| Crystal | Space group | System | lab value | Method | Remark | Result |
|---|---|---|---|---|---|---|
| CrHfF6 | I4/mmm, tetragonal | - | - | LDA | - | highest spin magnetic moment among all atomic sites 3.434 μ_B; magnetocrystalline anisotropy per atom (positive favours an easy axis over an easy plane) 0.158 meV per atom; Ku 1.555 MJ/m³; orbital part of the moment on the most strongly magnetic element -0.079 μ_B |
| Mn2HgS2Te | Imm2 | - | - | HSE06 | not the ground state | highest spin magnetic moment among all atomic sites 4.486 μ_B |
| CoIn2SiO6 | R3, rhombohedral | - | - | HSE06 | - | highest spin magnetic moment among all atomic sites 2.722 μ_B |
| BiVCl6 | R-3, rhombohedral | +2% uniaxial strain parallel to [0001] | - | BEEF-vdW | - | highest spin magnetic moment among all atomic sites 1.862 μ_B; strain energy 1.144 meV per atom; uniaxial tensile stress (negative in compression) 0.751 GPa |
| Cs2MoBr5I | I4mm, tetragonal | - | - | mBEEF | - | highest spin magnetic moment among all atomic sites 1.775 μ_B |
| chromium ditelluride | C2/m, monoclinic | magnetic configuration: parallel | - | HSE06 | - | highest spin magnetic moment among all atomic sites 3.159 μ_B |
| BaMnSb2O8 | C2/m | spins 120° spiral | - | HSE06 | - | highest spin magnetic moment among all atomic sites 2.936 μ_B; E − E(FM start) -1.208 meV per Mn atom |
| Li2EuGeS4 | I-42m, tetragonal | +1.5% isotropic strain within the (100) plane | - | PBEsol | - | highest spin magnetic moment among all atomic sites 6.613 μ_B; strain energy 2.137 meV per atom; average in-plane stress (tensile positive) 1.275 GPa |
| iron | Fm-3m, cubic | noncoplanar tetrahedral spin state | Fe (γ (fcc)): ordered moment = 0.7 μB (for Fe, precipitates in fcc copper, 1.5-4.6 K, neutron diffraction) | PBEsol | - | highest spin magnetic moment among all atomic sites 1.032 μ_B |
| RbCrSe2 | R-3m, rhombohedral | spiral order, spins rotating in 90° steps | - | LDA | - | highest spin magnetic moment among all atomic sites 2.852 μ_B; energy relative to the ferromagnetically initialized state 60.75 meV per Cr atom |
| Rb4RuO4 | C2/m | on the lattice of Cs4RuO4 | - | r2SCAN | - | highest spin magnetic moment among all atomic sites 1.347 μ_B |
| Mn3ZnSeTe3 | P3m1, trigonal | lattice fixed to that of Cd3ZnSeTe3 | - | HSE06 | - | highest spin magnetic moment among all atomic sites 4.586 μ_B; median optical transition energy 5.472 eV |
| VAu3 | P63/mmc, hexagonal | - | - | PBEsol+SOC | - | highest spin magnetic moment among all atomic sites 2.264 μ_B; max. abs. orbital moment on a single atom 0.074 μ_B |
| Ba3IrO6 | C2/m | +2.4% biaxial strain in the (010) plane, other dimensions held | - | HSE06 | doubtful: two programs disagree under PBEsol | highest spin magnetic moment among all atomic sites 1.725 μ_B; strain energy 11.18 meV per atom |
| alpha-bismuth ferrite | - | - | ordered moment = 3.75 μB (R3c, for Fe) | mTASK | - | highest spin magnetic moment among all atomic sites 4.181 μ_B |
| CuMoF6 | P-3, trigonal | - | - | PBEsol | - | highest spin magnetic moment among all atomic sites 2.272 μ_B; energy relative to the ordered R-3 structure 210.1 meV per atom |